Simulation summary

* Br2ClRb in P-1: DFT (PBEsol) cell parameter a 6.143 Å, lattice parameter b 7.334 Å, c 8.681 Å